First-principles data

Compound & Symmetry & Case & Method & Remark & Result \\
\hline
Co & P63/mmc & in shear on (11-22) along [11-2-3], other stresses relaxed & PBEsol & - & change in volume when sheared to 12.2% strain 0.9 %; change in volume when sheared to 14% strain 1.2 % \\
solid Sr(C5Me5)2(thf)2 & - & 4 formula units per primitive cell of the C2/c molecular crystal & rev-vdW-DF2 & - & lowest optical phonon frequency at Γ 18 1/cm \\
amorphous In-Ga-O with In:Ga = 1:1 & - & O atom (neighbours In at 2.06 Å (which has 5 O), In at 2.06 Å (5 O), In at 2.11 Å (6 O); 2.77 Å from the defect) at an O vacancy (charge 0; the missing O was bonded to 3 In and 1 Ga; nearest metals Ga at 1.5 Å, In at 2.0 Å, In at 2.4 Å, In at 2.5 Å and Ga at 3.5 Å) & r2SCAN ΔSCF & not checked against measurements; a learned potential made the glass & ΔE_B(O 1s) with respect to the pristine-film O average -0.29 eV \\
the second transition state in the aqueous cleavage of the Si-N bond of Si(NH2)2(OH)-NHSiH3 (a cluster model of silicon nitride) by OH⁻ & - & 6 further explicit waters, etchant at 1 mol/L, associative path; at this point: H transfer & B3LYP-D4/C-PCM & - & r(Si–N_leaving) 1.769 Å; magnitude of the imaginary wavenumber 788 1/cm \\